Calculated properties

Within r2SCAN, ZrNi2Si2 (space group No. 139) is found to have a D_calc of 6.48 g/cm3, a signed distance to the hull of all other phases (positive above) of -43 meV atom⁻¹, a cohesive energy (E_coh) of 5.71 eV atom⁻¹ and a total DOS at the Fermi energy of 0.51 per eV per atom.
Within r2SCAN, MgPdAu4Zn4 (space group No. 166) is found to have a D_calc of 12.57 g/cm3, a signed distance to the hull of all other phases (positive above) of 14 meV atom⁻¹, a cohesive energy (E_coh) of 2.91 eV atom⁻¹ and a total DOS at the Fermi energy of 0.27 per eV per atom.
Within r2SCAN, LaRhP (space group I41md) is found to have a D_calc of 7.35 g/cm3, a signed distance to the hull of all other phases (positive above) of -21 meV atom⁻¹, a cohesive energy (E_coh) of 5.65 eV atom⁻¹ and a total DOS at the Fermi energy of 0.53 per eV per atom.
Rb2BiF5 (space group No. 63) was studied in r2SCAN, where its D_calc equals 5.12 g/cm3, its signed distance to the hull of all other phases (positive above) equals 24 meV atom⁻¹ and its cohesive energy (E_coh) equals 3.82 eV atom⁻¹.
Within r2SCAN, Th2Ni2In (space group P4/mbm) is found to have a D_calc of 10.71 g/cm3, a signed distance to the hull of all other phases (positive above) of -60 meV atom⁻¹, a cohesive energy (E_coh) of 5.25 eV atom⁻¹ and a total DOS at the Fermi energy of 0.73 per eV per atom.
Within r2SCAN, α-Pt2Si is found to have a D_calc of 14.99 g/cm3, a cohesive energy (E_coh) of 6.11 eV atom⁻¹ and a total DOS at the Fermi energy of 0.23 per eV per atom. Experiment gives Pt2Si (I4/mmm) a density of 16.268 g/cm³ (X-ray).
Within r2SCAN, EuCu (space group Pm-3m) is found to have a D_calc of 7.64 g/cm3, a signed distance to the hull of all other phases (positive above) of 77 meV atom⁻¹, a cohesive energy (E_coh) of 3.08 eV atom⁻¹ and a total DOS at the Fermi energy of 1.02 per eV per atom.
Within r2SCAN, CaMgF4 (space group No. 15) is found to have a D_calc of 3.19 g/cm3, a signed distance to the hull of all other phases (positive above) of 37 meV atom⁻¹ and a cohesive energy (E_coh) of 5.22 eV atom⁻¹.
BaB4O7 (space group P21212) was studied in r2SCAN, where its D_calc equals 4.57 g/cm3, its signed distance to the hull of all other phases (positive above) equals 14 meV atom⁻¹ and its cohesive energy (E_coh) equals 6.68 eV atom⁻¹. Experiment gives BaB4O7 (monoclinic, P21/c) a density of 3.57 g/cm³ (single crystal).
YTaC2 (space group No. 166) was studied in r2SCAN, where its D_calc equals 9.28 g/cm3, its signed distance to the hull of all other phases (positive above) equals -13 meV atom⁻¹, its cohesive energy (E_coh) equals 7.46 eV atom⁻¹ and its total DOS at the Fermi energy equals 0.14 per eV per atom.
Within r2SCAN+rVV10, HfTa (space group Cmme) is found to have a D_calc of 15.10 g/cm3, a signed distance to the hull of all other phases (positive above) of 149 meV atom⁻¹, a cohesive energy (E_coh) of 7.37 eV atom⁻¹ and a total DOS at the Fermi energy of 1.47 per eV per atom.
Within r2SCAN, CsInF4 (space group No. 63) is found to have a D_calc of 4.43 g/cm3, a signed distance to the hull of all other phases (positive above) of 9 meV atom⁻¹ and a cohesive energy (E_coh) of 4.03 eV atom⁻¹.
Within r2SCAN, Tb5Ni2In (space group No. 65) is found to have a D_calc of 8.40 g/cm3, a signed distance to the hull of all other phases (positive above) of 79 meV atom⁻¹ and a total DOS at the Fermi energy of 0.81 per eV per atom.
Within LDA, WIr2 (space group No. 62) is found to have a D_calc of 22.08 g/cm3 and a total DOS at the Fermi energy of 0.29 per eV per atom.
Ba2MgGe2 (space group No. 63) was studied in r2SCAN, where its D_calc equals 4.80 g/cm3, its signed distance to the hull of all other phases (positive above) equals 17 meV atom⁻¹, its cohesive energy (E_coh) equals 3.36 eV atom⁻¹ and its total DOS at the Fermi energy equals 0.13 per eV per atom.
LiInO2 (space group No. 33) was studied in r2SCAN+rVV10, where its D_calc equals 5.09 g/cm3, its signed distance to the hull of all other phases (positive above) equals 94 meV atom⁻¹ and its cohesive energy (E_coh) equals 4.39 eV atom⁻¹.
Pa3Ta (space group No. 221) was studied in PBE, where its D_calc equals 15.13 g/cm3, its signed distance to the hull of all other phases (positive above) equals 222 meV atom⁻¹, its cohesive energy (E_coh) equals 7.02 eV atom⁻¹ and its total DOS at the Fermi energy equals 1.66 per eV per atom.
La3AsS3 (space group No. 17) was studied in r2SCAN+rVV10, where its D_calc equals 5.67 g/cm3 and its cohesive energy (E_coh) equals 5.92 eV atom⁻¹.
Within r2SCAN, rock-salt ThSe is found to have a D_calc of 9.84 g/cm3, a cohesive energy (E_coh) of 5.95 eV atom⁻¹ and a total DOS at the Fermi energy of 0.72 per eV per atom. Experimentally, it has a density of 10.2 g/cm³ (NaCl type, X-ray density, X-ray diffraction).
Na2SnO2 (space group No. 12) was studied in vdW-DF-cx, where its D_calc equals 3.93 g/cm3 and its signed distance to the hull of all other phases (positive above) equals 57 meV atom⁻¹.
Zn2P2S6 (space group No. 12) was studied in optB86b-vdW, where its D_calc equals 3.22 g/cm3 and its signed distance to the hull of all other phases (positive above) equals 1 meV atom⁻¹. In the lab, Zn2P2S6 (C2/m) shows a density of 3.207 g/cm³ (monoclinic, calculated from X-ray cell).
CaMgPd (space group No. 62) was studied in r2SCAN, where its D_calc equals 4.23 g/cm3, its signed distance to the hull of all other phases (positive above) equals -22 meV atom⁻¹, its cohesive energy (E_coh) equals 3.23 eV atom⁻¹ and its total DOS at the Fermi energy equals 0.40 per eV per atom.
Within optB86b-vdW, K4In2O3 (space group No. 12) is found to have a D_calc of 3.46 g/cm3 and a signed distance to the hull of all other phases (positive above) of 1 meV atom⁻¹.
Within vdW-DF-cx, AgTi2S4 (space group No. 156) is found to have a D_calc of 4.42 g/cm3, a signed distance to the hull of all other phases (positive above) of 69 meV atom⁻¹ and a total DOS at the Fermi energy of 0.56 per eV per atom.